DFT results

* polar orthorhombic (Pca21) ZrO2 with La on 6.25% of the cation sites and Mo on 3.12% of the cation sites, stress-free, one quasi-random Zr29La2MoO64 cell: HSE06 hybrid DFT (remark: not checked against measurements) Hill bulk modulus, B_H 178 GPa, G_H 89 GPa
* HfO2:B (Pca2₁, 6.25% cation-site substitution, 1.56% of O sites vacant for charge balance), no applied stress, one SQS realization with cell contents Hf30B2O63: r2SCAN+rVV10 (remark: not checked against measurements) Hill bulk modulus, B_H 208 GPa, G_H 102 GPa
* (Y, V)-codoped t-ZrO2 (P42/nmc) with dopants on 9.38% and 9.38% of cation sites, respectively, no applied stress, one SQS realization with cell contents Zr26Y3V3O64: r2SCAN+rVV10 (remark: not checked against measurements) Hill bulk modulus, B_H 187 GPa, G_H 54 GPa
* polar Pca2₁ phase of ZrO2 with 3.12 cat.% Ga and 3.12 cat.% Nb, no applied stress, one SQS realization with cell contents Zr30GaNbO64: DFT (PBEsol) (remark: not checked against measurements) Hill bulk modulus, B_H 198 GPa, G_H 99 GPa
* monoclinic HfO2 of space group P21/c doped with Al (12.5% of cation sites) and Ce (6.25% of cation sites), compensated by vacancies on 3.12% of O sites, no applied stress, one SQS realization with cell contents Hf26Al4Ce2O62: r2SCAN+rVV10 (remark: not checked against measurements) Hill bulk modulus, B_H 197 GPa, G_H 90 GPa
* ZrO2:Bi (Pca2₁, 12.5% cation-site substitution, 3.12% of O sites vacant for charge balance), no applied stress, one SQS realization with cell contents Zr28Bi4O62: r2SCAN meta-GGA (remark: not checked against measurements; uncertain, as one strain is very soft) Hill bulk modulus, B_H 161 GPa, G_H 76 GPa
* Co-substituted m-phase ZrO2 (P21/c) with a Co cation fraction of 3.12% and a compensating O-vacancy fraction of 1.56%, no applied stress, one SQS realization with cell contents Zr31CoO63: r2SCAN+rVV10 (remark: not checked against measurements) Hill bulk modulus, B_H 175 GPa, G_H 88 GPa
* polar orthorhombic (Pca2_1) Hf0.5Zr0.5O2, V on 12.5% of cation sites, compensating cation vacancies on 3.12% of cation sites, no applied stress, one SQS realization with cell contents Zr14Hf13V4O64: HSE06 hybrid DFT (remark: not checked against measurements; the polar phase is strongly distorted; uncertain, as one strain is very soft) Hill bulk modulus, B_H 122 GPa, G_H 55 GPa
* tetragonal (P42/nmc) ZrO2 doped with 18.8 at.% Ce (cation basis), no applied stress, one SQS realization with cell contents Zr26Ce6O64: r2SCAN+rVV10 (remark: not checked against measurements) Hill bulk modulus, B_H 183 GPa, G_H 71 GPa
* tetragonal (P42/nmc) ZrO2 doped with Al on 6.25% of the cation sites, with compensating vacancies on 1.56% and uncompensated vacancies on 3.12% of the O sites, no applied stress, one SQS realization with cell contents Zr30Al2O61: r2SCAN+rVV10 (remark: not checked against measurements) Hill bulk modulus, B_H 190 GPa, G_H 67 GPa
* polar orthorhombic (Pca21) HfO2 with Zr on 25% of the cation sites, with the dopants filling adjacent cation planes in turn, normal to the polar phase's c axis, stress-free, Hf24Zr8O64 cell: HSE06 hybrid DFT (remark: not checked against measurements) Hill bulk modulus, B_H 219 GPa, G_H 117 GPa
* P42/nmc tetragonal Hf0.5Zr0.5O2, Ba on 3.12% of cation sites, compensating O vacancies on 1.56% of O sites, no applied stress, one SQS realization with cell contents Zr16Hf15BaO63: r2SCAN+rVV10 (remark: not checked against measurements; the tetragonal cell is distorted, and is tetragonal only on average) Hill bulk modulus, B_H 208 GPa, G_H 77 GPa
* polar Pca2₁ orthorhombic Hf0.75Zr0.25O2, no applied stress, one SQS realization with cell contents Hf24Zr8O64: HSE06 hybrid DFT (remark: not checked against measurements) Hill bulk modulus, B_H 219 GPa, G_H 117 GPa
* monoclinic (P21/c) HfO2 with Pr on 6.25% of the cation sites and compensating vacancies on 1.56% of the O sites, stress-free, one quasi-random Hf30Pr2O63 cell: r2SCAN+rVV10 (remark: not checked against measurements) Hill bulk modulus, B_H 169 GPa, G_H 96 GPa
* polar orthorhombic (Pca21) ZrO2 with Y on 6.25% of the cation sites, Gd on 6.25% of the cation sites and compensating vacancies on 3.12% of the O sites, stress-free, one quasi-random Zr28Y2Gd2O62 cell: r2SCAN+rVV10 (remark: not checked against measurements; a more distorted form of the stress-free polar phase is lower) Hill bulk modulus, B_H 207 GPa, G_H 89 GPa
* polar orthorhombic (Pca21) Hf0.5Zr0.5O2 with Y on 12.5% of the cation sites and compensating vacancies on 3.12% of the O sites, stress-free, one quasi-random Hf14Zr14Y4O62 cell: DFT (PBEsol) (remark: not checked against measurements) Hill bulk modulus, B_H 202 GPa, G_H 85 GPa
* P21/c HfO2 with 18.8% of the cations replaced by Sn, no applied stress, one SQS realization with cell contents Hf26Sn6O64: r2SCAN+rVV10 (remark: not checked against measurements) Hill bulk modulus, B_H 181 GPa, G_H 82 GPa
* monoclinic (P21/c) ZrO2 with Ge on 6.25% of cation sites, the dopants filling adjacent cation planes in turn, normal to the polar phase's b axis, Zr30Ge2O64 supercell, cell shape and volume relaxed to zero stress: r2SCAN+rVV10 (remark: not checked against measurements) Hill bulk modulus, B_H 204 GPa, G_H 86 GPa
* polar orthorhombic (Pca21) HfO2 with Ga on 18.8% of the cation sites and compensating vacancies on 4.69% of the O sites, stress-free, one quasi-random Hf26Ga6O61 cell: DFT-LDA (remark: not checked against measurements) Hill bulk modulus, B_H 189 GPa, G_H 85 GPa
* t-ZrO2 (space group P42/nmc) co-doped with 3.12% La and 3.12% Ga on cation sites plus 1.56% compensating V_O per O site, no applied stress, one SQS realization with cell contents Zr30LaGaO63: r2SCAN+rVV10 (remark: not checked against measurements) Hill bulk modulus, B_H 181 GPa, G_H 70 GPa
* polar orthorhombic (Pca21) HfO2 with Al on 12.5% of the cation sites and compensating vacancies on 3.12% of the O sites, with the dopants filling adjacent cation planes in turn, normal to the polar phase's b axis, stress-free, Hf28Al4O62 cell: r2SCAN meta-GGA (remark: not checked against measurements) Hill bulk modulus, B_H 194 GPa, G_H 99 GPa
* polar orthorhombic (Pca21) ZrO2 with Gd on 3.12% of the cation sites and F on 1.56% of the anion sites, no applied stress, one SQS realization with cell contents Zr31GdO63F: r2SCAN+rVV10 (remark: not checked against measurements) Hill bulk modulus, B_H 208 GPa, G_H 107 GPa
* polar orthorhombic (Pca21) HfO2 with Nb on 3.12% of the cation sites and N on 1.56% of the anion sites, no applied stress, one SQS realization with cell contents Hf31NbO63N: DFT-LDA (remark: not checked against measurements) Hill bulk modulus, B_H 239 GPa, G_H 120 GPa
* tetragonal (P42/nmc) HfO2 with Eu on 12.5% of the cation sites and compensating vacancies on 3.12% of the O sites, stress-free, one quasi-random Hf28Eu4O62 cell: r2SCAN+rVV10 (remark: not checked against measurements; the tetragonal cell is distorted, and is tetragonal only on average) Hill bulk modulus, B_H 214 GPa, G_H 75 GPa